Computed values

Compound & Space group & Functional & Result \\
\hline
BaCaFe$_4$O$_7$ & Cc, no. 9 & r2SCAN+U shifted to the HSE06 gap & refractive index at long wavelengths 2.05; electronic permittivity 4.20; refractive index at 589 nm 2.33; birefringence at long wavelengths 0.017; birefringence at 589 nm 0.203; onset of direct absorption at 1 per μm 2.11 eV \\
La$_3$EuHf$_4$O$_{14}$ & R$\bar{3}$m, no. 166 & r2SCAN meta-GGA & nearest neighbours (Hf–O) 2.08 Å; nearest neighbours (Eu–O) 2.25 Å; nearest neighbours (La–O) 2.35 Å \\